Cu in dilute solid solution in TaCo2Te2 (Pnma, #62) was studied in r2SCAN+rVV10 (remark: it replaces Co; with a chemical potential of 0.0 eV for the replaced atom), where its impurity solution energy relative to its pure element equals 0.39 eV.
Within r2SCAN+rVV10, Cu in dilute solid solution in In4As3Se (I-42m, #121) (remark: it replaces In; with a chemical potential of -0.58 eV for the replaced atom) is found to have an impurity solution energy relative to its pure element of -1.39 eV.
Mo in dilute solid solution in GaRhTh (P-62m, #189) was studied in r²SCAN (remark: it replaces Rh; with a chemical potential of -1.51 eV for the replaced atom), where its impurity solution energy relative to its pure element equals 0.95 eV.
Al in dilute solid solution in Fe2Ta (P63/mmc, #194) was studied in r²SCAN (remark: it replaces Fe; with a chemical potential of -0.05 eV for the replaced atom), where its impurity solution energy relative to its pure element equals -0.86 eV.
Within r²SCAN, Te in dilute solid solution in GaZrPt2 (Cmcm, #63) (remark: it replaces Ga; with a chemical potential of -0.72 eV for the replaced atom) is found to have an impurity solution energy relative to its pure element of 1.06 eV.
W in dilute solid solution in Al7Ag2Y3 (R-3m, #166) was studied in r²SCAN (remark: it replaces Al; with a chemical potential of -0.44 eV for the replaced atom), where its impurity solution energy relative to its pure element equals 1.07 eV.
Within r²SCAN, Si in dilute solid solution in InPdCa (Pnma, #62) (remark: it replaces In; with a chemical potential of -0.78 eV for the replaced atom) is found to have an impurity solution energy relative to its pure element of -0.54 eV.
Within r²SCAN, Al in dilute solid solution in Mn5SiB2 (I4/mcm, #140) (remark: it replaces Si; with a chemical potential of -1.13 eV for the replaced atom) is found to have an impurity solution energy relative to its pure element of 0.10 eV.
Al in dilute solid solution in ordered W0.875Mo0.125 (Im-3m, #229) was studied in r²SCAN (remark: it replaces W; with a chemical potential of 0.0 eV for the replaced atom), where its impurity solution energy relative to its pure element equals -0.17 eV.
Within r²SCAN, Cr in dilute solid solution in TaSiAs (P4/nmm, #129) (remark: it replaces Ta; with a chemical potential of -1.39 eV for the replaced atom) is found to have an impurity solution energy relative to its pure element of 0.29 eV.
A dilute Cr solute in Ti6Si2B (P-62m) was studied in r²SCAN (remark: it replaces Ti; with a chemical potential of -0.11 eV for the replaced atom), where its impurity solution energy relative to its pure element equals 0.47 eV.
Au in dilute solid solution in ScB9N (R-3m, #166) was studied in r²SCAN (remark: it replaces Sc; with a chemical potential of -3.3 eV for the replaced atom), where its impurity solution energy relative to its pure element equals 1.56 eV.
Si in dilute solid solution in RuMo2B2 (Pnnm, #58) was studied in r²SCAN (remark: it replaces B; with a chemical potential of -0.77 eV for the replaced atom), where its impurity solution energy relative to its pure element equals -0.05 eV.
Al in dilute solid solution in Mg3La2Ca (P4/mmm, #123) was studied in r²SCAN (remark: it replaces Mg; with a chemical potential of -0.23 eV for the replaced atom), where its impurity solution energy relative to its pure element equals -0.76 eV.
Within r²SCAN, Zr in dilute solid solution in Mo5Ge3 (I4/mcm, #140) (remark: it replaces Mo; with a chemical potential of -0.16 eV for the replaced atom) is found to have an impurity solution energy relative to its pure element of -1.43 eV.
Within r²SCAN, Au in dilute solid solution in AlB2-type tantalum diboride (remark: it replaces B; with a chemical potential of -0.46 eV for the replaced atom) is found to have an impurity solution energy relative to its pure element of 3.77 eV.